First-principles data

crystal & system & functional & remark & mixing enthalpy ΔH$_{mix}$ with respect to Sn$_{3}$S$_{2}$Se$_{4}$ and Sn$_{3}$S$_{2}$Te$_{4}$ in the same 2D structure [meV/atom] \\
\hline
Sn$_{3}$S$_{2}$Te$_{3}$Se & sheet & PBE+D3 & doubtful: it includes the strain energy of another functional's geometry & -6.296 \\